{"formula": "bilayer of α-In2Se3-type Ga2S3 (fourfold side down) in AbBcA AbBcA stacking", "case": "sites lettered from the bottom, anions in capitals", "xc": "HSE06-D3(BJ) on r2SCAN+rVV10 geometries", "remark": "not checked against measurements; sensitive to the layer spacing, which this method didn't relax", "energy relative to AbBcA BcCaB stacking [meV per unit cell]": 100.26}
{"formula": "a-In–Ga–Zn–O with cation ratio In:Ga:Zn = 3:2:1", "case": "O atom (bonded to 2 In and 1 Ga; 3.82 Å from the defect) at an O vacancy (charge +2; the missing O was bonded to 2 In, 1 Ga and 1 Zn; nearest metals Zn at 2.5 Å, In at 2.8 Å, Ga at 2.8 Å, In at 3.3 Å and In at 3.5 Å)", "xc": "HSE06 on r2SCAN geometries", "remark": "such values missed their lab check; a learned potential made the glass; includes a lasting rearrangement of the glass", "¹⁷O C_Q [MHz]": 5.19}
{"formula": "amorphous SiO₂ bearing 4.1 OH groups per square nanometer", "case": "Cl atom (in a molecule with no bond to the surface; bonded to Hf; accepting 2 H bonds from O) of intact adsorbed HfCp2Cl2, coverage 0.69 per nm²", "xc": "r2SCAN on r2SCAN+rVV10 geometries", "remark": "one small patch, and a learned potential made the glass; the surface is metastable, as it has a lower form", "Bader charge on Cl in the ground state [e]": -0.68, "Bader atomic charge q(Cl) in the core-hole final state, hole charge counted [e]": 0.02, "change in adsorbate Bader electron population from the ground state to the core-hole state (overestimates electron transfer)": 0.10}
{"formula": "clean β-Ga₂O₃(010) surface", "case": "surface Ga atom (bonded to 3 O, and to O of the adsorbate; 0.1 Å below the adsorbate-free surface's top heavy atom) beside reacted hexafluoroacetylacetone (enol) (split into C5HF6O2 (on Ga and O) and H (on O)), coverage 0.73 per nm²", "xc": "r2SCAN ΔSCF on r2SCAN+rVV10 geometries", "remark": "its lab check passed, but had no case like this; the surface is metastable, as it has a lower form; other products may be lower", "ΔBE(Ga 2p3/2) vs. the substrate peak [eV]": 0.33, "initial-state term of ΔEB(Ga 2p3/2) relative to the substrate line [eV]": 0.19, "final-state (screening) contribution to the Ga 2p3/2 binding energy shift from the substrate line [eV]": 0.14}
{"formula": "Xe + W system (two neutral atoms in free space)", "case": "lowest electronic state found, head-on collision, by centre-of-mass energy", "xc": "scalar-relativistic CCSD(T)", "remark": "not checked against measurements; lacks spin-orbit coupling, which matters here; less sure, as one determinant describes the pair poorly", "distance of closest approach at 3 eV [angstrom]": 2.190}
{"formula": "lone F ad-atom directly on TiN(100), with no layer in between", "xc": "r2SCAN+rVV10", "d(ad–Ti), shortest, most stable site [angstrom]": 1.81, "adsorption height at the most stable site, measured from the clean surface's topmost atom [angstrom]": 1.97, "Bader charge in the ground-state adsorption site [e]": -0.69, "adatom local spin magnetic moment, magnitude, by Hirshfeld analysis at the energetically most favorable site [μB]": 0.00}
{"formula": "amorphous HfO₂ surface bearing 6.7 OH groups per nm²", "case": "reaction O-H* + BCl3 → O-BCl2* + HCl, 1.19 nm² cell", "xc": "ωB97M-V//r2SCAN+rVV10", "remark": "r2SCAN+rVV10 missed its lab check on barriers; includes a surface proton's move; one patch of a glass that a learned potential made; the products lie above the transition state; the saddle covers only an earlier part of the step", "ΔE‡ (from the adsorbed state) [eV]": 0.34}
{"formula": "BAs (boron arsenide)", "sg": "F4̄3m", "case": "in tension along [111], other stresses relaxed", "xc": "r2SCAN meta-GGA", "d(B–As) of the most stretched bond at tensile strain ε = 12.5% [angstrom]": 2.342, "d(B–As) of the most stretched bond at tensile strain ε = 15% [angstrom]": 2.422, "d(B–As) of the most stretched bond at tensile strain ε = 16.2% [angstrom]": 2.466, "d(B–As) of the most stretched bond at tensile strain ε = 17.5% [angstrom]": 2.519}
{"formula": "the Σ83 (119)[1-10] symmetric tilt grain boundary in fcc Al", "xc": "LAK + Landauer transport", "remark": "the same calculation in r2SCAN missed its lab check", "area-normalized resistance [fΩ m²]": 0.310, "average reflection probability R [%]": 30.8, "Landauer conductance per unit cross-sectional area [×10¹⁵ S/m²]": 0.9942}
{"formula": "V_O near the a-SiO₂/a-InGaZnO₄ interface", "case": "6.3 Å into the amorphous InGaZnO4 from interface 2, at a site bonded to 2 In + 2 Zn", "xc": "HSE06 hybrid DFT", "remark": "one site in one model; one charge is only metastable; the glass itself may hold the carrier; not converged with the cell's size; an unsure charge correction; a lower structure may be missing; this method missed its lab check", "(+2/0) charge transition level above the VBM of amorphous InGaZnO₄ [eV]": 3.09, "E_CBM(a-InGaZnO₄) − ε(+2/0) [eV]": -0.47, "(+2/0) charge transition level above the VBM of amorphous SiO₂ [eV]": 4.27, "E_CBM(a-SiO₂) − ε(+2/0) [eV]": 3.20}
{"formula": "gaseous ZrO", "case": "name: zirconium monoxide", "xc": "B2GP-PLYP-D3(BJ)//ωB97X-D3(BJ)", "remark": "not checked against measurements", "VDE (anion) [eV]": 1.09}
{"formula": "rhombohedral lanthanum aluminate", "sg": "R3̄c", "case": "H interstitial", "xc": "r2SCAN meta-GGA", "nearest-neighbour distance dNN of H (neighbour: O), charge +1 [angstrom]": 0.99, "nearest-neighbour distance dNN of H (neighbour: La), charge -1 [angstrom]": 1.94}
{"formula": "magnesium aluminate spinel", "sg": "Fd3̄m", "case": "B at the Mg position, in the growth that favours it most, with chemical potentials relative to the elements of -0.15 eV for B and -1.9 eV for Mg", "xc": "r2SCAN with HSE06 band edges", "remark": "not checked against measurements", "ΔEf(q = +1) with the Fermi energy at the VBM [eV]": -2.58, "ΔEf(q = -1) with the Fermi energy at the VBM [eV]": 11.01, "formation energy ΔEf with the Fermi level at the center of the bandgap [eV]": 1.01}
{"formula": "bare Cu(111) surface", "case": "reaction HfI4 → HfI3* + I* at a full inhibitor layer of acetic acid (bound by AcOH → C2H3O2* + ½ H2; 6.7 per nm²), less one molecule per cell,, 1.48 nm² cell", "xc": "rev-vdW-DF2//r2SCAN+rVV10", "remark": "not checked against measurements; the inhibitors move aside, over an unknown barrier", "E(adsorbed products) − E(separated reactants) [eV]": -2.31}
{"formula": "Se + Pb system (two neutral atoms in free space)", "case": "lowest electronic state found, classical scattering by the repulsive part of the potential, Pb striking Se at rest, by laboratory energy", "xc": "scalar-relativistic r2SCAN", "remark": "not checked against measurements", "nuclear stopping cross-section Sn(E) at E = 362 eV [eV Å²]": 746, "nuclear stopping cross-section Sn(E) at E = 1087 eV [eV Å²]": 1450, "nuclear stopping cross-section Sn(E) at E = 3624 eV [eV Å²]": 2770, "nuclear stopping cross-section Sn(E) at E = 10871 eV [eV Å²]": 4550}
{"formula": "HCl-induced Ga–O cleavage of Ga(OH)₂(H₂O)–OIn(OH)₂(H₂O) in the aqueous phase (cluster representing an oxide of In, Ga, Zn or Sn, such as IGZO or ITO)", "case": "3 further explicit waters, etchant at 1 mol/L, its parts already together, a path on which the metal first binds the new group", "xc": "ωB97M-V/SMD//B3LYP-D4", "remark": "this method missed its lab check; the change with temperature is unreliable; rough, as its top isn't a saddle; the metal has fewer neighbors than in many solids, so may react far more easily than its film; the metal may hold too few waters; ωB97M-V's barriers on metals are below measured ones; forms with a further bridge, which can be much lower, were left out", "free energy of activation ΔG_act (80 °C, max. rise from reactants or any prior minimum) [kJ mol⁻¹]": 33.7, "log₁₀(k_TST/s⁻¹) per bond (80 °C, [preassociated etchant] = 1 M)": 7.9}
{"formula": "a-Ga-Zn-O (cation ratio Ga:Zn = 1:2)", "case": "Ga atom (bonded to 4 O; 3.98 Å from the defect) at an O vacancy (charge 0; the missing O was bonded to 1 Ga and 2 Zn; nearest metals Ga at 1.5 Å, Zn at 1.6 Å, Zn at 2.0 Å, Ga at 3.1 Å and Zn at 3.6 Å)", "xc": "HSE06 on r2SCAN geometries", "remark": "such values missed their lab check; a learned potential made the glass; the sign means little, as η is near 1", "C_Q(⁷¹Ga) [MHz]": -20.8}
{"formula": "CH₃ on the bare tungsten (110) surface", "case": "coverage 0.88 per nm², intact", "xc": "RPBE", "d_min(C_ads-W_surf) [angstrom]": 2.30}
{"formula": "the gas-phase dissociative ionization e⁻ + ZnCl(Me-amd) → Zn(Me-amd)⁺ + Cl + 2 e⁻", "case": "Me-amd: N,N'-dimethylacetamidinato", "xc": "ωB97M-V//ωB97X-D3(BJ)", "remark": "not checked against measurements", "thermodynamic threshold (T = 0 K) [eV]": 11.23}
{"formula": "amorphous InGaZnO4", "case": "O atom (bonded to 2 In and 2 Zn; 3.25 Å from the defect) at interstitial H (charge -1; as H on metal; nearest metals Ga at 1.6 Å, Zn at 1.7 Å, In at 2.9 Å, Zn at 3.0 Å and Zn at 3.5 Å)", "xc": "LAK on r2SCAN geometries", "remark": "such values missed their lab check; a learned potential made the glass; usually not the lowest form at this charge; includes a lasting rearrangement of the glass; the sign means little, as η is near 1", "¹⁷O C_Q [MHz]": 1.53}
{"formula": "gas-phase protolysis Rh(CH2CHCH2)3 + HN(CH3)2 → Rh(CH2CHCH2)2(N(CH3)2) + CH3CHCH2", "xc": "ωB97M-V//ωB97X-D3(BJ)", "remark": "this method missed its lab check on transition metals' reaction enthalpies", "H(products) − H(reactants) at 298 K [kJ mol⁻¹]": 80.6, "ΔG of reaction at 100 °C and 1 bar [kJ mol⁻¹]": 74.2, "ΔG of reaction at 200 °C and 1 bar [kJ mol⁻¹]": 72.9, "ΔG of reaction at 300 °C and 1 bar [kJ mol⁻¹]": 71.6, "ΔG of reaction at 400 °C and 1 bar [kJ mol⁻¹]": 70.4}
{"formula": "HfO2/SiO2 on Si0.75Ge0.25(001) strained to Si", "case": "O atom (bonded to 2 Si at 1.62 Å with an angle of 147°; 2.5 Å into the amorphous SiO2 from the Si0.75Ge0.25/SiO2 interface at the channel's upper face) in a stack", "xc": "HSE06 ΔSCF", "remark": "atoms' shifts narrowly missed their lab check; one small model of the interface; the alloy is an ordered stand-in", "O 1s XPS chemical shift referenced to the mean line in the interior of the amorphous SiO₂ above the channel [eV]": 0.00}
{"formula": "Ar + Ni system (two neutral atoms in free space)", "case": "lowest electronic state found, positive if the Ni end is positive", "xc": "scalar-relativistic r2SCAN", "electric dipole moment at an internuclear distance of 1.1 Å [D]": 2.17, "electric dipole moment at an internuclear distance of 1.2 Å [D]": 2.06, "electric dipole moment at an internuclear distance of 1.3 Å [D]": 1.76, "electric dipole moment at an internuclear distance of 1.4 Å [D]": 1.38, "electric dipole moment at an internuclear distance of 1.5 Å [D]": 0.96, "electric dipole moment at an internuclear distance of 1.6 Å [D]": 0.54}
{"formula": "CH₃* on Si/Ti-terminated Ti₅Si₃(0001)", "case": "1.44 nm² cell", "xc": "rev-vdW-DF2", "remark": "the program warned about an electronic state", "work function at an adsorbate density of 0.7 nm⁻² [eV]": 4.37, "adsorbate Bader charge, averaged over the adlayer, at 0.7 adsorbates/nm² [e]": -0.67, "work function at an adsorbate density of 5.6 nm⁻² [eV]": 3.81, "adsorbate Bader charge, averaged over the adlayer, at 5.6 adsorbates/nm² [e]": -0.66, "work function at an adsorbate density of 6.9 nm⁻² [eV]": 3.69, "adsorbate Bader charge, averaged over the adlayer, at 6.9 adsorbates/nm² [e]": -0.66}
{"formula": "2H-molybdenum disulfide", "case": "Be at the Mo position", "xc": "DD-RSH-CAM", "zero-phonon line for hole capture in charge state -2 [eV]": 0.95, "reorganisation energy λ for hole capture by a centre of charge -2 [eV]": 0.04, "emission peak energy for radiative hole capture in charge state -2 [eV]": 0.91, "PL band width W(300 K) for hole capture by the -2 state [eV]": 0.10}
{"formula": "the aqueous cleavage of the Si-C bond of Si(OH)3-CH3 (a cluster model of a low-k organosilicate) by H3PO4", "case": "3 further explicit waters, etchant at 1 mol/L, dissociative path", "xc": "ωB97M-V/SMD//B3LYP-D4", "remark": "this method missed its lab check", "free energy of activation ΔG_act (25 °C, max. rise from reactants or any prior minimum) [kJ mol⁻¹]": 173.2, "log₁₀(k_TST/s⁻¹) per bond (25 °C, [etchant] = 1 M)": -17.6, "log_10 of the per-bond second-order Eyring rate constant (M⁻¹ s⁻¹) at 25 °C in the dilute limit": -17.6}
{"formula": "pristine Au(111)", "case": "ordered monolayer of the phosphonic acid C12H27O3P (R-PO(OH)2 → RPO3H* + ½ H2, R = dodecyl), 3.43 molecules per nm², 1 per cell", "xc": "r2SCAN+rVV10 on rev-vdW-DF2 geometries", "remark": "this kind of calculation missed its lab check; such changes were mostly too negative; without the herringbone reconstruction", "WF shift vs. uncoated substrate [eV]": -0.68}
{"formula": "L12 Al3Lu", "sg": "Pm-3m", "xc": "DFT (PBEsol)", "remark": "not checked against measurements", "product of bulk resistivity and electron mean free path, ρ₀λ, for constant mean free path [×10⁻¹⁶ Ω m²]": 12.6}
{"formula": "single hydrogen atom at an oxygen vacancy site in amorphous In-Sn-Zn oxide, cation ratio In:Sn:Zn = 3:1:2", "case": "charge +1, with H bonded to Sn at 1.89 Å, Sn at 2.19 Å, and 2.55 Å from the nearest O", "xc": "r2SCAN meta-GGA", "remark": "a learned potential made the glass; this method's wavenumbers just missed their lab check", "highest H vibrational frequency in the harmonic approximation [1/cm]": 1319, "q_Bader(H) [e]": -0.47}
{"formula": "Mo (molybdenum)", "sg": "Im3̄m", "case": "jump of one solute Nb atom into a neighboring Mo vacancy, 2.73 Å jump with fractional vector 0.5, 0.5, 0.5", "xc": "r2SCAN + a wind-force scattering model", "remark": "this method missed its lab check; its sign is often wrong in transition metals", "electron-wind coefficient K = Z*_wind ρ for current along the jump (negative for a push along the electron flow) [μΩ-cm]": 76}
{"formula": "outward diffusion of O at the Ru/Si-terminated CsCl-type RuSi(110) surface", "case": "1.4 O atoms/nm², from its most stable site up to 2.15 Å deep to that on the surface", "xc": "RPBE on rescaled rev-vdW-DF2 geometries", "remark": "not checked against measurements", "overall classical barrier height (ZPE excluded) [eV]": 0.10}
{"formula": "gas-phase dissociative ionization e⁻ + BH(OEt) → BH + OEt⁺ (rearranged) + 2 e⁻", "xc": "r2SCAN-D4//ωB97X-D3(BJ)", "remark": "not checked against measurements", "thermodynamic threshold (T = 0 K) [eV]": 11.81}